DFT results

| Compound | Space group | Functional | Magnetic moment [μB/atom] |
|---|---|---|---|
| RbMnScSe3 | Cmcm | r2SCAN+rVV10 | 0.00 |
| CsHgNpTe3 | Cmcm | r2SCAN+rVV10 | 0.67 |
| CsBaMnS4 | P21/m | r2SCAN+rVV10 | 0.29 |
| CuAu3F9 | C2221 | r2SCAN | 0.08 |
| VSiO3 | C2/c | r2SCAN+U | 0.00 |
| Ni2MnGeO6 | R3 | r2SCAN+U | 0.10 |
| Y12Ni6Ge | Im-3 | r2SCAN | 0.08 |
| CaNiSc4O8 | R3m | r2SCAN+U | 0.00 |
| V7Ru | Im-3m | r2SCAN | 0.16 |
| RaSrCu3AmO7 | Pmm2 | r2SCAN | 0.00 |
| CoNiPd4 | C2/m | r2SCAN | 0.00 |
| Cs3NaAg2F9 | P-3m1 | r2SCAN | 0.00 |